DFT results

monoclinic C4H7N3O4S [P21/c, monoclinic] / r2SCAN+rVV10 / distance to the next valence band 0.00 eV
monoclinic K3Nd2SmSe6 [C2/m, monoclinic] / r2SCAN+rVV10 / distance to the next valence band 0.00 eV
monoclinic Cs4AgI2Cl [P2/m, monoclinic] / r2SCAN+rVV10 / distance to the next valence band 1.78 eV
orthorhombic SrPb2Se3 [Immm, orthorhombic] / r2SCAN+rVV10 / distance to the next valence band 0.64 eV
monoclinic Fr5BrF4 [C2/m, monoclinic] / r2SCAN+rVV10 / distance to the next valence band 0.22 eV
orthorhombic La2OSe2 [Cmc21, orthorhombic] / r2SCAN+rVV10 / distance to the next valence band 0.00 eV
NaCaBiO3 [C2/c] / DFT (r2SCAN) / distance to the next valence band 0.89 eV
SrTiO3 [P21/m] / DFT (r2SCAN) / distance to the next valence band 0.04 eV
NaLi2Mg2SbO6 [C2/m] / DFT (r2SCAN) / distance to the next valence band 0.06 eV
hexagonal Li2CO3 [P63/mcm, hexagonal] / DFT (r2SCAN) / distance to the next valence band 0.27 eV
triclinic K2PbP2O7 [P-1, triclinic] / DFT (r2SCAN) / distance to the next valence band 0.02 eV
triclinic C32H28Br2N8O2 [P-1, triclinic] / r2SCAN+rVV10 / distance to the next valence band 0.00 eV